Computed values

According to r²SCAN, monoclinic Ca3HfZr2Bi6 (C2/m, no. 12) has a crystal density of 8.020 g/cm^3, a mean nearest-neighbor separation of 3.053 angstrom, a unit-cell edge length a of 7.462 angstrom, a unit-cell parameter b of 12.93 angstrom, a lattice constant c of 7.849 angstrom and a lattice angle β of the conventional cell of 108.5 degrees.
At the r²SCAN level, orthorhombic Ir6Zn3ZrAl2 (Immm, no. 71) shows a crystal density of 14.60 g/cm^3, a mean nearest-neighbor separation of 2.599 angstrom, a unit-cell edge length a of 4.317 angstrom, a unit-cell parameter b of 6.114 angstrom, a lattice constant c of 12.88 angstrom and an average distance from Al to its 8 nearest neighbors of 2.604 angstrom.
According to r²SCAN, cubic Ca2AgSb (Fm-3m, no. 225) has a unit-cell edge length a of 7.538 angstrom, a crystal density of 4.804 g/cm^3 and a mean nearest-neighbor separation of 3.264 angstrom.
At the LDA level, tetragonal Mg5S4Te (I-4m2, no. 119) shows a me* of 0.26 mₑ.
According to r²SCAN, orthorhombic V6AlZn (Amm2, no. 38) (using the V6AlSn cell parameters) has an average DOS within approximately ±0.2 eV of the Fermi level of 0.950 states/eV per atom.
At the LDA level, rhombohedral CdTl4P4S (R3m, no. 160) (under an applied pressure of 1.5 GPa) shows an average volume per atom of 26 A^3/atom.
At the optB88-vdW level, triclinic Au2S2IBr (P1, no. 1) shows a ΔH_mix relative to AuSBr (P-1) and AuSI (P-1) of -2.534 meV/atom.
At the PBEsol level, tetragonal FeNi2HgN (P4/mmm, no. 123) (using the FeNi2ZnN cell parameters) shows a net magnetization of 0.3 μB per atom.
At the LAK level, Mg2BN2Br (C2/c) shows a calculated electronic band gap of 4.2 eV.
At the PET-MAD-S 1.6 (machine-learned potential) level, monoclinic Cs2KLa3Te6 (C2/m, no. 12) shows a lowest Γ-point phonon frequency excluding acoustic modes (imaginary reported as negative) of 43.58 cm^-1.
At the PET-MAD-S 1.6 (machine-learned potential) level, β-gallium nitride (-2% (110) biaxial strain) shows a strain energy per atom of 12.05 meV/atom and an average of the two in-plane principal stresses (tension taken as positive) of -8.690 GPa.
At the TASK level, trigonal Ca2TeCl2 (P-3m1, no. 164) shows a calculated electronic band gap of 4.0 eV.